| formula | system | functional | remark | (-1/+1) CTL below the CBM [eV] |
|---|---|---|---|---|
| chlorine substituting for oxygen in amorphous gallium zinc oxide with Ga:Zn = 1:2 | mean across sites | HISS | a learned potential made the glass; not checked against measurements; some of its traps are shallow in r2SCAN, and may ionise in a larger cell | -0.10 |
| Cl occupying the oxygen site in amorphous 1:3:2 In-Ga-Zn oxide | oxygen position formerly bound to one gallium (1.85 Å) and two indium atoms (2.09, 2.09 Å) | DD-PBE0 | a learned potential made the glass; not checked against measurements; one site in one model; one of its charges may have a lower form | 0.10 |